Calculated properties

B2GP-PLYP-D3(BJ)//ωB97X-D3(BJ) gives the gas-phase ion-pair formation e⁻ + GeHBr → GeBr⁺ + H⁻ + e⁻ (remark: not checked against measurements) a thermochemical threshold energy at 0 K of 9.43 eV.

rev-vdW-DF2//r2SCAN+rVV10 gives the reaction Ru(EtCp)2 → C14H17Ru* + H* (by C-H scission; Ru(EtCp)2 = bis(ethylcyclopentadienyl)ruthenium) at a full inhibitor layer of HCOOH (bound by HCOOH → CHO2* + ½ H2; 7.6 per nm²), less one molecule per cell, on clean (0001) facet of Ru (surface cell area 1.57 nm²) (remark: not checked against measurements; an unconfirmed saddle) a transition-state energy (relative to the separated reactants) of 0.85 eV, an activation barrier (from the adsorbed state) of 1.59 eV and a shift of the transition-state energy by the inhibitor (inhibited less uninhibited surface, each at its best site) of 2.69 eV.

ωB97X-D3(BJ) predicts that the gas-phase reaction MoOF4 + Si(OH)3(Si(OH)3) → MoO(Si(OH)3)F3 + SiF(OH)3 (second reactant: a molecular model of an oxygen vacancy, which is an Si-Si bond; surface modeled: silica) has a Mo-F distance (reacting bond in the first reactant) of 1.84 Å, a Mo-F Mayer bond order (reacting bond in the first reactant) of 0.90, a Hirshfeld charge on the Mo in the first reactant of 1.13 e, a Si-Si distance (reacting bond in the second reactant) of 2.32 Å, a Si-Si Mayer bond order (reacting bond in the second reactant) of 0.88 and a Hirshfeld charge on the Si at the reaction site in the second reactant of 0.42 e.

HSE06 gives molecular O2 at an interstitial site in a-In-Ga-O (In:Ga atomic ratio 1:5) (site: beside a void, form at q = 0: triplet O2, metal bonds: none on either O) (remark: a learned potential made the glass; not checked against measurements, and a related check on crystals missed; one site in one model; includes a lasting rearrangement of the glass) a transition level below conduction band (0/-2) of 0.89 eV and a transition level below conduction band (-1/-2) of 0.72 eV.

harmonic transition-state theory on optB88-vdW//rev-vdW-DF2 gives the reaction Al(CH3)(Cp)* → Al(Cp)* + CH3* on Al/Rh-terminated RhAl(110) (remark: the same calculation in rev-vdW-DF2 missed its lab check on barriers) a log10 of the forward rate constant in s⁻¹ (200 °C) of 3.2, a log10 of the forward rate constant in s⁻¹ (300 °C) of 5.1, a log10 of the forward rate constant in s⁻¹ (400 °C) of 6.4 and a log10 of the backward rate constant in s⁻¹ (300 °C, per site at unit coverages) of 5.8.

RPBE//r2SCAN+rVV10 predicts that the reaction Ge2H6(g) → GeH3* + GeH3* (dissociative adsorption) at the two atoms of one dimer (bare Ge and bare Ge) on otherwise H-covered Si0.5Ge0.5(001)-2×1, strained to the lattice of Si (−2.0%) (2.36 nm² cell) (remark: not checked against measurements; one random arrangement of the alloy; other bonds change too; the product isn't quite the equation's) has a reaction energy (from the separated reactants to the product) of 0.10 eV.

ωB97M-V//ωB97X-D3(BJ) gives gaseous W(OOSi(OSiH3)3)Cl4 a ground-state spin multiplicity of 2.

r2SCAN+rVV10 gives the ligand transfer O* + SF4 → O-SF3* + F*, which hands F to a top Zr atom (originally bonded to 6 O) on bare monoclinic ZrO2(-111) (1.33 nm² cell) a length of the new F-Zr bond in the product of 1.96 Å and a length of the new S-O bond in the product of 1.68 Å.

ωB97M-V//ωB97X-D3(BJ) (ωB97X-V for some structures) predicts that the gas-phase oxidative addition MoCp(CO)(NO) + NH3 → MoH(NH2)Cp(CO)(NO) (remark: this method missed its lab check on transition metals' reaction enthalpies) has a reaction enthalpy at 298 K of -46.1 kJ/mol, a Gibbs energy of reaction at 100 °C and 1 bar of 11.6 kJ/mol, a Gibbs energy of reaction at 200 °C and 1 bar of 26.9 kJ/mol, a Gibbs energy of reaction at 300 °C and 1 bar of 42.1 kJ/mol and a Gibbs energy of reaction at 400 °C and 1 bar of 57.0 kJ/mol.

r²SCAN gives V_O in amorphous In-Ga-Zn-O (In:Ga:Zn = 1:1:2 at. ratio) (162-atom model no. 7, EF = E_CBM, chemical potential from ½O2) (remark: a learned potential made the glass; not checked against measurements) a formation energy at the most stable site (charge +2) of 2.24 eV and a formation energy at the most stable site (charge 0) of 2.75 eV.

DD-PBE0 gives an O vacancy holding two H in amorphous In-Ga-Zn oxide (In:Ga:Zn = 2:3:1) (mean over sites) (remark: a learned potential made the glass; not checked against measurements; in r2SCAN it would probably ionise first at some sites) a lowest single-hop barrier (charge 0, H moves among the metals) of 1.05 eV.

r²SCAN predicts that heavily lanthanum-doped β-Ga2O3 (C2/m) with dopants occupying 8.33% of the gallium sites (3.2×10²¹ atoms/cm³) (periodic array of neutral dopants, site beside 6 O, at the undoped r2SCAN lattice, site symmetry m) (remark: not checked against measurements) has a mean nearest-neighbor distance of La of 2.335 Å, a shortest nearest-neighbor distance of La of 2.234 Å, a longest nearest-neighbor distance of La of 2.428 Å, a displacement of La from the lattice site of 0.41 Å and a mean nearest-neighbor distance of the replaced atom in the undoped host of 1.998 Å.

r²SCAN gives an O atom (bonded to 3 In; 2.57 Å from the defect) at interstitial H (charge -1; as H on metal; nearest metals Zn at 1.6 Å, Zn at 1.7 Å, In at 3.0 Å, Zn at 3.3 Å and In at 3.4 Å) in amorphous InZnO_x (In/Zn = 2/1) (remark: not checked against measurements; a learned potential made the glass; usually not the lowest form at this charge; without the cell's charged background, about 0.2 eV higher per unit of positive charge; with the core hole its sign may differ) an initial-state O 1s binding-energy shift (relative to its element's mean in the defect-free film) of -0.18 eV and an initial-state O 1s binding-energy shift (relative to the same atom without the defect) of 0.03 eV.

rev-vdW-DF2 predicts that the band of the symmetric Si-Cl stretch of Cl bonded to Si (one mode per cell) at the reacting site after the step SiH2Cl2(g) → SiHCl2* + H* (at neighbouring atoms of two dimers in one row (bare Ge and bare Ge)) on clean Si(001)-2×1 (2.4 nm² cell) (remark: the product may have lower forms) has a harmonic wavenumber of 489 cm-1.

ωB97M-V//ωB97X-D3(BJ) gives gas-phase negative ion formation via e⁻ + IrH(PF3)3 → Ir(PF3)3⁻ + H (remark: not checked against measurements) a thermochemical threshold energy at 0 K of 0.28 eV.

PBE0-D3(BJ)//ωB97X-D3(BJ) gives gaseous hfac (name: the neutral radical of the hexafluoroacetylacetonato ligand) (remark: this method's mean absolute error is over its lab check's limit) an adiabatic electron affinity of 3.99 eV.

HSE06 on r2SCAN+rVV10 geometries predicts that a (0001) slab in vacuum with 2 cation layers cleaved from bulk wurtzite AlN (space group P6_3mc) (2×2 cell, with 3 × (OH⁻ added on the positive face and H⁺ added on the negative face) per 33 Å² cell, faces named by its polarization as cut) (remark: not checked against measurements; the film left that phase as it relaxed, and what it became depends on the search; the phase may yet survive in DFT; rough, as the bare film leaves this phase) has an energy change from the bare film (per pair of charges put on the faces, taking up H2O, negative if favorable) of -2.045 eV.

r2SCAN ΔSCF on HSE06 geometries gives an O atom (bonded to 2 Si at 1.64 to 1.66 Å with an angle of 141°; 4.2 Å from the defect's centre; 0.1 Å into the Si from the interface) at a Si dangling bond (backed by three Si) (charge -1; 0.3 Å into the Si from the interface) in a stack of HfSiO4 on Si(001) (remark: atoms' shifts narrowly missed their lab check; one small model of the interface) a core-level O 1s binding-energy shift (relative to the same atom without the defect) of -0.32 eV.

r²SCAN gives an O atom (bonded to 4 In; 3.02 Å from the defect) at an O vacancy holding two H (charge +2; as one H on metal and a hydroxyl; the missing O was bonded to 2 In and 2 Ga; nearest metals Ga at 2.0 Å, In at 2.2 Å, Ga at 2.2 Å, In at 2.7 Å and Ga at 3.4 Å) in amorphous InGaO_x (In/Ga = 3/1) (remark: not checked against measurements; a learned potential made the glass; without the cell's charged background, about 0.2 eV higher per unit of positive charge; with the core hole its sign may differ) an initial-state O 1s binding-energy shift (relative to its element's mean in the defect-free film) of 0.25 eV and an initial-state O 1s binding-energy shift (relative to the same atom without the defect) of 0.24 eV.

PBEsol on r2SCAN geometries predicts that Ag-for-Zr substitution in amorphous Cu50Zr50 (average over sites) (remark: the same calculation in r2SCAN missed its lab check; a learned potential made the glass; only 1 site gave a value; sites were chosen for an easy hop of the host's atom) has an activation energy of the vacancy hop relative to Zr's own (barrier difference less binding) of 0.56 eV.

PBEsol gives planar-constrained hexagonal h-AlN with 33.3% of the cations replaced by In (lattice-matched in plane to wurtzite (0001), biaxially strained by 0%, one SQS supercell (Al32In16N48)) (remark: not checked against measurements) an energy relative to the wurtzite film of 494.1 meV per formula unit.

PBE0-D3(BJ)//ωB97X-D3(BJ) gives the product complex (PC) for the ligand exchange AlH(CH3)2(g) + Al(C2H5)3(g) → Al(C2H5)(CH3)2(g) + AlH(C2H5)2(g) (singlet spin state) (remark: not checked against measurements) an enthalpy at 298 K relative to the separated reactants of -127.0 kJ/mol.

optB88-vdW on rev-vdW-DF2 geometries predicts that an ordered monolayer of the phosphonic acid C2H7O3P (R-PO(OH)2 → RPO3H* + H*, R = ethyl, H* on a surface anion) on bare α-Al2O3(0001) (3.41 molecules per nm², 2 per cell) (remark: this kind of calculation missed its lab check; such changes were mostly too negative; protons moved, so the layer isn't quite the equation's product; includes a rearrangement of the surface) has a change in work function on coating (the step in the vacuum level, with no band bending) of -0.82 eV.

PBEsol predicts that wurtzite AlN with Y on 16.7% of the cation sites, with the dopants filling adjacent basal planes in turn (stress-free, Al40Y8N48 cell) (remark: the same calculation in r2SCAN+rVV10 missed its lab check) has an electromechanical coupling kt² of 6.8 %.

PBEsol gives Ag3Sb (space group Pmmn, no. 59) (relaxed using the r2SCAN functional, a the shortest axis and b the longest) a ballistic conductance per area (across the (001) plane) of 0.286 ×10¹⁵ S/m², a ballistic conductance per area (across the (100) plane) of 0.352 ×10¹⁵ S/m², a ballistic conductance per area (across the (010) plane) of 0.343 ×10¹⁵ S/m², a ballistic conductance per area (across the (110) plane) of 0.349 ×10¹⁵ S/m², a ballistic conductance per area (across the (101) plane) of 0.335 ×10¹⁵ S/m² and a ballistic conductance per area (across the (011) plane) of 0.320 ×10¹⁵ S/m².

detailed balance with unit sticking on optB88-vdW//rev-vdW-DF2 predicts that adsorbed I atom on NiSi(111) with mixed Ni–Si termination (remark: the same calculation in rev-vdW-DF2 missed its lab check on binding energies) has a log10 of the desorption rate constant in s⁻¹ (200 °C) of -15.4, a log10 of the desorption rate constant in s⁻¹ (300 °C) of -10.3 and a log10 of the desorption rate constant in s⁻¹ (400 °C) of -6.7.

ωB97X-D3(BJ) gives gaseous SiMe3(StBu) (name: (tert-butanethiolato)trimethylsilane) a Si-C distance (center to ligand) of 1.872 Å, a Si-S distance of 2.140 Å, a smallest C-Si-C angle of 109 degrees, a largest C-Si-C angle of 110 degrees, a smallest C-Si-S angle of 102 degrees and a largest C-Si-S angle of 114 degrees.

ωB97M-V//r2SCAN+rVV10 predicts that MoF6 on fluorinated r-TiO2(110) with terminal and bridging F densities of 5.2 and 5.2 nm⁻² (non-dissociative adsorption, θ = 0.87 nm⁻²) (remark: not checked against measurements; depends on the slab's thickness; the surface is metastable, as it has a lower form) has an adsorption energy (negative if bound) of -0.32 eV.

DD-RSH-CAM gives a manganese atom occupying a silicon lattice site in α-Si3N4 (space group P31c, no. 159) (Wyckoff 6c, CN = 4 (N), d_avg = 1.74 Å) (remark: this charge state isn't settled) a distance from the Mn atom to its nearest neighbour, N (charge +3) of 1.79 Å, a displacement of the Mn atom from the lattice site (charge +3) of 0.20 Å, a distance from the Mn atom to its nearest neighbour, N (charge +1) of 1.79 Å, a displacement of the Mn atom from the lattice site (charge +1) of 0.16 Å, a distance from the Mn atom to its nearest neighbour, N (charge 0) of 1.78 Å and a displacement of the Mn atom from the lattice site (charge 0) of 0.14 Å.

r²SCAN predicts that an O atom (bonded to 1 In and 3 Zn; 3.39 Å from the defect) at an O vacancy holding two H (charge +2; as one H on metal and a hydroxyl; the missing O was bonded to 3 In and 1 Zn; nearest metals Zn at 2.1 Å, In at 2.1 Å, In at 2.2 Å, In at 2.7 Å and Zn at 2.8 Å) in amorphous InZnO_x (In/Zn = 1/3) (remark: not checked against measurements; a learned potential made the glass; without the cell's charged background, about 0.2 eV higher per unit of positive charge; with the core hole its sign may differ) has an initial-state O 1s binding-energy shift (relative to its element's mean in the defect-free film) of 0.17 eV and an initial-state O 1s binding-energy shift (relative to the same atom without the defect) of 0.19 eV.

r2SCAN+rVV10 gives a nonpolar o-phase (Pbcn) HfO2 (001) film with 8 layers of metal ions and vacuum on both sides (indices based on a 4.9 × 5.7 × 5.2 Å unit cell, bare surfaces) (remark: not checked against measurements; the k-mesh can miss a band edge) an ionisation energy (mean of both faces) of 6.84 eV, an electron affinity (mean of both faces) of 2.71 eV and a calculated band gap (counting any surface states) of 4.1 eV.

r²SCAN gives V_O in amorphous In-Ga-Zn-O (In:Ga:Zn = 1:1:4 at. ratio) (156-atom supercell, sample 3) (remark: a learned potential made the glass; not checked against measurements) a long-range migration barrier from the deepest site (charge +2) of 1.40 eV.